Computed values

AlGa3As4 in Cc by PBEsol -> energy relative to the Pm ordering -0.043 meV/atom
WMoS2Se2 in P-6m2, -1.2% biaxial strain in the (0001) plane by GFN1-xTB (tight binding) (remark: doubtful: it relaxed to a cell whose proportions differ from the given one's by over 8%) -> softest optical mode frequency at q = 0 (negative if unstable) 21.73 cm^-1
Ga3ScN4 in Pm-3m by GFN1-xTB (tight binding) (remark: without LO-TO splitting) -> highest Γ-point phonon frequency 417 cm^-1
Si2GeO6 in C222, +2% biaxial strain in the (010) plane, other dimensions held by r2SCAN -> strain energy 9.970 meV/atom, average in-plane stress (σxx + σyy)/2 (tensile > 0) 5.820 GPa
SnAuIn3 in Cm, -1% uniaxial strain along [010] by PBE -> lattice parameter along the a axis 6.687 angstrom, lattice constant b 3.679 angstrom, cell parameter along the c axis 10.99 angstrom, density 8.320 g/cm³, average nearest-neighbor distance ⟨dNN⟩ 2.970 angstrom, minimum distance from In to its nearest neighbors 2.841 angstrom
GeTi2O6 in C222 by SevenNet-l3i5 (machine-learned potential) -> volume 19.2 Å³ per atom
CsRbSc2Se4 in C2/m, -1.5% uniaxial strain along [001] by PBE -> volume 28.8 Å³ per atom
beta-germanium(IV) nitride, started as P63 by PBEsol -> theoretical energy band gap 2.09 eV
ilmenite-type manganese metastannate in R-3, +2.25% shear strain between [11-20] and [0001] by PBE+U (remark: not the ground state) -> magnetic moment per atom 1.00 μB per atom
SrMg in Pm-3m by MACE-MPA-0 (machine-learned potential) -> volume 36.7 Å³ per atom
CrMo2Hf3N6 in P3m1, -1% uniaxial strain along [11-20] by PBEsol (remark: not the ground state) -> magnetic moment per atom 0.16 μB per atom
VTaO4 in P-421m, spins ferromagnetic by LDA -> magnetic moment per atom 0.33 μB per atom